Simulation summary

Tl2CdSiTe4(1 1 0) surface [I-42m, tetragonal] was studied in r²SCAN (remark: may be polar), where its E_surf equals 0.45 J m⁻².
Within anisotropic Eliashberg theory in r2SCAN, Ti3N [P6_322, hexagonal] (spin-orbit: if heavy) is found to have an anisotropic Eliashberg Tc with the r2SCAN functional (incl. SOC correction, if any) of 0.0 K.
Within GGA-PBEsol, Zr2BeBN [R3m, rhombohedral] is found to have a mass per unit volume of 6.27 g/cm^3, a decomposition energy ΔE_d (compound minus competing phases) of -8 meV atom⁻¹ and a DOS at the Fermi level of 0.11 per eV per atom.
Within r²SCAN, LaGaN2 [I-42d, tetragonal] is found to have an average volume per atom of 14.5 Å3/atom.